HSE06 hybrid DFT predicts that O-deficient site (V_O) with added N close to the a-HfO2/a-InGa3Zn2O8 interface (1.0 Å into the a-HfO2 from interface 1) (remark: one site in one model; this method missed its lab check) has an isotropic N-14 hyperfine coupling constant of the atom with the largest spin density, charge state +2 of 28.9 MHz.